First-principles data

[DFT (PBEsol)] Ga3Al3N4As2 (P3m1, no. 156), neutral missing Ga atom (VGa) (next to 4 N), 36-atom cell: density of states N(E) averaged over approximately E_F ± 0.4 eV = 0.101 states/eV per atom